ordered In₀.₇₅Ga₀.₂₅P in No. 47; PBEsol; ΔH_f 0.18 eV/atom
Fe₅CoPtMn in No. 123; SevenNet-0 (machine-learned potential) (remark: without LO-TO splitting); highest Γ-point phonon frequency 254 cm⁻¹
ordered HfS₀.₅Se₁.₅ in No. 5; PBE (remark: doubtful: it includes the strain energy of another functional's geometry); ΔH_f -1.06 eV/atom
Ga₃Al₃As₅Sb in No. 156; PET-OMat-S (machine-learned potential); elastic stiffness constant C44 30.42 GPa
anatase-type tin dioxide, +1% [001] uniaxial strain; GW (G₀W₀@PBE); theoretical bandgap 3.40 eV; vs expt.: unstrained SnO2 (rutile, P42/mnm): band gap = 3.7 eV
ZrVW in Imma, -1.5% biaxial strain in the (001) plane, other dimensions held; PBEsol; density of states N(E) averaged over approximately E_F ± 0.2 eV 1.054 states/eV per atom; total energy per atom referenced to zero strain 10.77 meV atom⁻¹; mean biaxial stress (tension positive) -6.872 GPa
ordered Mg₀.₄Zn₀.₆Se₀.₂Te₀.₈ in No. 160; PBE; hole effective mass m_h* harmonically averaged over directions 0.267 m_e
NbWC in No. 156, +0.5% [112̄0] uniaxial strain; PBE; density of states N(E) averaged over approximately E_F ± 0.2 eV 0.358 states/eV per atom; average v_F 6.311 10⁵ m/s
Sn₃CGe₂ in No. 119; LDA; ΔH_f 0.49 eV/atom
K₂Nb₄Cr₂O₁₃ in No. 12; PBE+U; ΔH_f -2.75 eV/atom
Fe₂CoNi in No. 47, biaxial ε_∥ = +2%, (001) plane; EAM (force field); cell volume per atom 11.7 Å³/atom
Bi₂RuFeO₆ in No. 146, [0001] axis strained by +3%, remaining dimensions unchanged; LDA; net spin moment 0.39 μ_B/atom
Cs₃TaO₈ in No. 121, fixed Rb₃TaO₈ cell; r2SCAN; theoretical lowest direct bandgap 4.075 eV
HfNbGe₄ in No. 22; PBEsol; ΔH_f -0.48 eV/atom
ZrTa7C8 in I4/mmm, +1.2% biaxial strain in the (001) plane; PBEsol; out-of-plane strain normal to (001) -0.386 %
LiAgSe in No. 216, fixed LiAgS cell; HSE06; theoretical lowest direct bandgap 1.405 eV